Simulation summary

Q: What does HISS give for Pt3S2 (space group R32)?
A: The calculated band gap E_g is 0.00 eV.

Q: What does optPBE-vdW give for LaScCu2O2Te2 (space group P4mm)?
A: The calculated band gap E_g is 0.40 eV.

Q: What does DFT-PBEsol give for NaC (space group Immm)?
A: The calculated band gap E_g is 3.34 eV.

Q: What does LAK give for Cd5S2SeTe2 (space group R3m)?
A: The calculated band gap E_g is 0.61 eV.

Q: What does PBEsol+SOC give for ZrTiSi (space group Fmmm)?
A: The calculated band gap E_g is 0.00 eV.

Task: estimate the optB88-vdW result for NaBaAgHfSe4 (space group I-4).
Answer: calculated band gap E_g 1.49 eV

Q: What does AM05+SOC give for MgZnSn (space group F-43m)?
A: The calculated band gap E_g is 0.00 eV.

Task: estimate the DFT-PBEsol result for ZnGa2Se2 (space group R-3m).
Answer: calculated band gap E_g 0.65 eV